Calculated properties

La on Hf's site near the interface of amorphous HfO2 on amorphous SiO2, 0.4 Å into the amorphous SiO2 from interface 2, at a site bonded to 7 O by DFT (r2SCAN) (remark: one site in one model; shallow levels aren't counted) -> q for E_VBM ≤ EF ≤ E_CBM in a-HfO2 -1 e